First-principles data

cobalt manganese oxide (CoMn2O6) (No. 162) by r2SCAN+U+rVV10 -> hole effective mass in the ab plane 2.4 m0, hole effective mass along the c axis 2.6 m0
potassium silver sulfide (KAgS) (No. 62) by r2SCAN+rVV10 -> hole eff. mass (b direction) 0.40 m0, hole effective mass along the c axis 7.6 m0
LaSeCl (No. 62) by r2SCAN+rVV10 -> hole effective mass along the c axis 0.48 m0, hole eff. mass (b direction) 1.4 m0, mh* (∥ a) 2.6 m0
orthorhombic perovskite terbium scandate by r2SCAN -> hole eff. mass (b direction) 0.69 m0, hole effective mass along the c axis 4.3 m0, mh* (∥ a) 4.5 m0